| Compound | Space group | System | Functional | Remark | Result |
|---|---|---|---|---|---|
| the gas-phase dissociative electron attachment e⁻ + ZrCl3(OtBu) → ZrCl2(OtBu)⁻ + Cl | - | - | B2GP-PLYP-D3(BJ)//ωB97X-D3(BJ) | not checked against measurements | thermochemical threshold energy at 0 K 4.18 eV |
| a free-standing (011) film of 8 cation layers cut from polar orthorhombic (Pca21) HfO2 | - | polar axis c, with 1 × (OH⁻ added on the positive face and H⁺ added on the negative face) per 37 Å² cell | PBEsol on r2SCAN+rVV10 geometries | not checked against measurements; rough, as the bare film leaves this phase | energy change from the bare film (per pair of charges put on the faces, taking up H2O, negative if favorable) -0.992 eV |
| gaseous Ge(NH2)4 | - | name: tetraaminogermane | ωB97M-V//ωB97X-D3(BJ) | - | change in the cation's energy on relaxing from the neutral's geometry -0.65 eV |
| the reaction O2* → 2 O* on Si-terminated tetragonal MoSi2(112) precovered with 12.1 O per nm² | - | 1.24 nm² cell | r2SCAN+rVV10//rev-vdW-DF2 | the same calculation in rev-vdW-DF2 missed its lab check on clean surfaces' barriers; the surface itself rearranges; it may split as it lands; the layer has a lower arrangement that the search missed; the layer rearranges into a higher form than its reference, and a lower one may exist; may include a further rebuilding of the surface; the path may rise further; only an estimate, as no saddle converged | activation barrier from the adsorbed reactant 0.78 eV |
| gas-phase dissociative electron attachment e⁻ + GaMeI → GaI + CH3⁻ | - | - | PBE0-D3(BJ)//ωB97X-D3(BJ) | not checked against measurements | thermochemical threshold energy at 0 K 1.06 eV |
| AlRu | Pm-3m | suspended (111)-oriented film, 0.78 nm in thickness,, 9 atomic planes, top and bottom surfaces terminated by aluminum | DFT (r2SCAN) | this method missed its lab check on elements' work functions | work function 4.56 eV |
| AlN | - | interstitial silicon | DFT (r2SCAN) | - | distance from the Si atom to its nearest neighbour, N (charge +2) 1.78 Å; distance from the Si atom to its nearest neighbour, N (charge -1) 1.73 Å; distance from the Si atom to its nearest neighbour, N (charge -2) 1.80 Å |
| amorphous phosphosilicate with a 1:8 phosphorus-to-silicon atom ratio (represented by Si32P4O74) | - | reaction P-O + NH3 → P-NH2 + H-O of one molecule with one P-O bond, at a single typical bond 1.56 Å long, where the attacked phosphorus has 4 P–O bonds and the leaving oxygen has 1 O–P and 1 O–Si bonds 143° apart | r2SCAN+rVV10 | the glass is a bond-switching model | zero-point correction to the reaction energy (from the free gas and the empty glass) 0.08 eV |
| clean NiSi(010) (Pnma setting, b the shortest axis) | - | surface Ni atom (bonded to 4 Si, and to S of the adsorbate; level with the adsorbate-free surface's top heavy atom) beside adsorbed atomic S, surface coverage 0.89 nm⁻² | PBEsol ΔSCF on r2SCAN+rVV10 geometries | its lab check passed, but had no case like this; the thin slab distorts; the surface is metastable, as it has a lower form; a bond of the surface opens | core-level Ni 2p3/2 binding-energy shift (relative to the substrate's own line) -0.70 eV |
| gas-phase reaction Nb(NtBu)Cl3 → Nb(NtBu)Cl2 + Cl | - | - | PBE0-D3(BJ) | - | Nb-Cl distance to the leaving ligand in the reactant 2.295 Å; total Wiberg-Mayer bond order to the leaving ligand 0.92; relaxed force constant of the bond that breaks 246 N/m; Bader charge on the leaving ligand in the reactant -0.58 e; electronic dissociation energy to unrelaxed fragments 470 kJ/mol |
| an isolated pair of neutral H and Xe atoms | - | lowest electronic state found, classical scattering by the repulsive part of the potential, by centre-of-mass energy | scalar-relativistic Hartree-Fock | not checked against measurements | momentum-transfer cross section (at 100 eV) 1.35 Å²; momentum-transfer cross section (at 300 eV) 0.599 Å²; momentum-transfer cross section (at 1000 eV) 0.217 Å²; momentum-transfer cross section (at 3000 eV) 0.0699 Å² |
| 4H-SiC | - | interstitial hydrogen paired with a phosphorus dopant on a carbon site, 4H polytype, charge 0, Cs symmetry, local vibrational mode: the 3rd highest of 3 | PBEsol at r2SCAN's lattice | - | harmonic wavenumber 1276 cm-1 |
| aqueous [SiO(H2SiO4)(H3SiO4)(OH)]²⁻ | - | tetrahedral, singlet, ligand bound by 2 O, protonated at O ×5; ligand, in any protonation state: silicate | B3LYP-D4/C-PCM with no outer waters | - | shortest bond length from Si to the ligand's O 1.645 Å; longest bond length from Si to the ligand's O 1.677 Å; bond length from Si to oxo 1.581 Å; bond length from Si to hydroxide 1.661 Å |
| free pair of neutral silicon and niobium atoms | - | ΔE = E_pair − ΣE_atom, lowest electronic state identified | scalar-relativistic CCSD(T) | not checked against measurements | interaction energy (2 Å apart) -2.106 eV |
| single W adatom on Ru(0001) covered by one pseudomorphic Pt layer | - | - | transition-state theory on RPBE | not checked against measurements; the added element's arrangement is assumed; the prefactor is assumed, and may be tenfold off | rate per path of hopping in the easiest direction (25 °C) 7.2e+06 s⁻¹; rate per path of hopping in the easiest direction (100 °C) 1.4e+08 s⁻¹; rate per path of hopping in the easiest direction (250 °C) 4.5e+09 s⁻¹; rate per path of hopping in the easiest direction (400 °C) 3.3e+10 s⁻¹ |
| gaseous WCl3⁻ | - | quintet, anion of: tungsten trichloride | ωB97M-V//ωB97X-D3(BJ) | the triplet is spin-contaminated, so the true gap may differ much | electronic energy of the triplet relative to the quintet 0.45 eV |
| low-density non-crystalline InGaZnO4 (mass density 5.53 g/cm³) | - | In atom (bonded to 6 O; 2.71 Å from the defect) at interstitial H (charge -1; as a hydroxyl; nearest metals Ga at 2.2 Å, Zn at 2.4 Å, In at 2.7 Å, Ga at 2.8 Å and Zn at 2.9 Å) | DFT (r2SCAN) | not checked against measurements; a learned potential made the glass; metals trap two of the electrons, and in HSE06 such forms are almost never as stable as charge +1; includes a lasting rearrangement of the glass; without the cell's charged background, about 0.2 eV higher per unit of positive charge; with the core hole its sign may differ | initial-state In 1s binding-energy shift (relative to its element's mean in the defect-free film) 0.57 eV; initial-state In 1s binding-energy shift (relative to the same atom without the defect) 0.24 eV |
| the gas-phase dissociative electron attachment e⁻ + CoO(OH)2 → Co(OH)2 + O⁻ | - | - | PBE0-D3(BJ)//ωB97X-D3(BJ) | not checked against measurements | thermochemical threshold energy at 0 K 0.91 eV |
| Rh | Fm-3m | H trapped at a vacancy, vacancies in equilibrium, under 1 bar of H2, if no compound forms | PBEsol on rescaled r2SCAN geometries | not checked against measurements | log10 of the solubility in H atoms per host atom (100 °C) -25.6; log10 of the solubility in H atoms per host atom (400 °C) -15.3; log10 of the solubility in H atoms per host atom (800 °C) -10.5 |
| methylated a-SiO2 slab modeling SiOCH, bearing 2.8 Si-CH3 groups and 1.4 OH groups per nm² | - | bis(ethylcyclopentadienyl)ruthenium adsorbed on a full inhibitor layer of butyltrihydroxysilane (bound by Si(nBu)(OH)3 → SiC4H11O3* + H*; 2.8 per nm²), slab cell with a surface area of 1.45 nm² | HSE06-D3(BJ)//r2SCAN+rVV10 | not checked against measurements; one patch of a glass that a learned potential made; the slab may have a lower form | molecular adsorption energy (negative if bound) -0.82 eV |
| bare Mo(110) | - | trimethylindium adsorbed on a full inhibitor layer of butanethiol (bound by BuSH → C4H9S* + ½ H2; 5.9 per nm²), 1.54 nm² cell | transition-state theory on r2SCAN+rVV10 | not checked against measurements; with estimated vibrations | Arrhenius activation energy of molecular desorption (250 °C) 0.35 eV; log10 of the prefactor of molecular desorption in s⁻¹ (250 °C) 16.3; log10 of the rate constant of molecular desorption in s⁻¹ (150 °C) 12.2; log10 of the rate constant of molecular desorption in s⁻¹ (250 °C) 13.0 |
| Al2Cu | I4/mcm | cobalt dopant on an aluminum site | r2SCAN + defect scattering theory | not checked against measurements; it's magnetic in only some functionals | residual resistivity in the dilute limit (averaged over directions) 7.59 μΩ cm per at.%; residual resistivity in the dilute limit (along a) 7.94 μΩ cm per at.%; residual resistivity in the dilute limit (along c) 6.87 μΩ cm per at.% |
| indium gallium oxide (amorphous, 1 In per 1 Ga) | - | O atom (neighbours Ga at 1.88 Å (which has 5 O), Ga at 2.02 Å (5 O), In at 2.20 Å (6 O), In at 2.23 Å (5 O)), defect-free quenched configuration #2, spectral broadening 1 eV, measured ZnO peak used as the energy calibration standard | r2SCAN with half a core hole | not checked against measurements; a learned potential made the glass | peak cross-section of the O K-edge absorption (1st of 3 peaks) 0.98 Mb; peak cross-section of the O K-edge absorption (2nd of 3 peaks) 1.17 Mb; peak cross-section of the O K-edge absorption (3rd of 3 peaks) 1.12 Mb |
| amorphous In-Ga-Zn oxide (In:Ga:Zn = 4:2:3) | - | O atom (of a hydroxyl; neighbours In at 2.30 Å (which has 6 O), In at 2.33 Å (5 O), In at 2.33 Å (5 O); H at 0.971 Å; 0.97 Å from the defect) at interstitial H (charge -1; as a hydroxyl; nearest metals Zn at 2.5 Å, In at 2.7 Å, In at 2.7 Å, In at 2.9 Å and Ga at 3.1 Å) | HSE06 ΔSCF on r2SCAN geometries | a learned potential made the glass; it may ionize in a larger cell; metals trap two of the electrons, and in HSE06 such forms are almost never as stable as charge +1; without the cell's charged background, about 0.2 eV higher per unit of positive charge | core-level O 1s binding-energy shift (relative to its element's mean in the defect-free film) 1.03 eV |